Simulation summary

AlI3 on the Al/Ir-terminated (110) surface of IrAl at an initial CH2CHCH2 coverage of 2.9 nm⁻², A = 1.02 nm² by rev-vdW-DF2 → minimum bond length from adsorbed-species aluminum to surface iridium 2.46 angstrom, minimum bond length from adsorbed-species iodine to surface iridium 2.75 angstrom, length of the longest Al-I bond within the adsorbed species 2.71 angstrom